[DFT-HSE06] tetragonal Mo2LaGe2C (P4/mmm): density of states N(E) averaged over approximately EF ± 0.2 eV = 0.340 states/eV per atom, Voigt–Reuss–Hill shear modulus = 105.7 GPa, Young's modulus E in the Hill approximation = 263.3 GPa, C11 = 387.5 GPa, C12 = 91.25 GPa, C13 = 83.47 GPa
[DFT (LDA)] monoclinic V2S5 (P21/m), (001) plane strained biaxially by +0.5%: V/N = 18.8 Å³ per atom
[MS2] monoclinic WAs2 (C2/m), uniaxial strain ∥ [010]: +3%, transverse dimensions constant: calculated Eg = 0.00 eV
[DFT-PBEsol] trigonal Hg3Mg3Se5Te (P3m1), lattice parameters set to Cd3Hg3Se5Te values: lowest optical phonon frequency at Γ (imaginary shown as negative) = 16.39 cm^-1
[vdW-DF3-opt1] Cd2Zn2SeTe3 (P3m1): formation energy = -0.41 eV/atom
[DFT-HSE06] β-cristobalite SiO2 (I-42d), ε_[110] = -2%, uniaxial: calculated Eg = 7.75 eV [experiment: unstrained SiO2 (phase not stated): band gap 9.0 eV (300 K)]
[DFT-r2SCAN] half-Heusler CuCdSb: V/N = 20.9 Å³ per atom
[DFT-r2SCAN] orthorhombic AgY2Si (Amm2): unit-cell parameter a = 4.248 Å, b-axis length = 4.113 Å, length of lattice vector c = 10.90 Å, ρ = 5.469 g cm⁻³, avg. NN distance rNN = 2.875 Å
[rigid-ion Morse (force field)] triclinic Ba4Si3GeO12 (P1): Voigt–Reuss–Hill shear modulus = 19.94 GPa, Young's modulus E in the Hill approximation = 50.96 GPa, ω_max(Γ) of the simulation cell = 965.2 cm^-1, formation energy referenced to the P212121 phases of BaSiO3 and BaGeO3 = 1.500 meV per atom, Poisson's ratio (Hill) = 0.278, vL (polycrystal) = 3.819 km s⁻¹
[TPSS] Y4AgAl3 (Pmmm): density of states N(E) averaged over approximately EF ± 0.2 eV = 0.643 states/eV per atom
[SCAN0] Al4PAs3 (Amm2), at 4 GPa: calculated Eg = 2.76 eV
[DFT-r2SCAN] orthorhombic MoW2TaP4 (Amm2): density of states N(E) averaged over approximately EF ± 0.2 eV = 0.359 states/eV per atom
[DFT-PBEsol] monoclinic Zn5MgSSe5 (Pm): CBM effective mass = 0.11 m_0
[PET-OMAD-S (machine-learned potential)] rhombohedral Pb3SnSeTe3 (R3m): lowest optical phonon frequency at Γ (imaginary shown as negative) = 38.11 cm^-1
[DFT-r2SCAN] KNaCu2Se2 (P-3m1) (remark: without LO-TO splitting): maximum zone-center phonon frequency (no LO-TO splitting) = 198 cm^-1
[DFT-r2SCAN] monoclinic Al3Ti2 (C2/m): V/N = 16.1 Å³ per atom